| formula | symmetry | case | theory | mean nearest-neighbour (NN) spacing [Å] | vertical distance between the top and bottom atoms [Å] | mean interlayer distance [Å] |
|---|---|---|---|---|---|---|
| monoclinic PdTeI₂ | P2₁/m | freestanding sheet, N = 2 layers | r2SCAN+D3(BJ) | 2.788 | 16.03 | 8.758 |